Compound; System; Method; Remark; Result
hydrogen-terminated silicon (100)-(2×1) with one hydrogen atom at each end of every dimer; "band of the symmetric N-C stretch of CH3 bonded to N (mixed with the rock of CH3 bonded to N; 2 modes per cell) at the reacting site after the step Si-H* + HfCp(NMe2)3 → Si-Hf(C5H5)(NMe2)2* + HNMe2, cell area 1.2 nm²"; rev-vdW-DF2; the product may have lower forms; harmonic freq. (intensity-weighted avg.) 932 1/cm
gaseous S3⁺; doublet, rearranged, cation of: trisulfur; ωB97X-D3(BJ); -; "ω_1 (harmonic, 3 modes in ascending order) 236 1/cm; ω_2 (harmonic, 3 modes in ascending order) 562 1/cm; ω_3 (harmonic, 3 modes in ascending order) 728 1/cm"
amorphous SiO2 with 4.1 F per nm²; band of the antisymmetric Si-F stretch of F bonded to Si (one mode per cell), 1.5 nm² cell; DFT (PBEsol); "such values missed their lab check in r2SCAN+rVV10; one small patch, and a learned potential made the glass"; harmonic vibrational wavenumber ν̃ 979 1/cm
β-Si3N4(0001) surface terminated with 6.0 NH2 and 6.0 NH per nm²; band of the wag of NH2 bonded to Si (3 modes per cell), cell area 1.5 nm²; DFT (PBEsol); "such values missed their lab check in r2SCAN+rVV10; less sure, as it couples to atoms that were held"; harmonic freq. (intensity-weighted avg.) 569 1/cm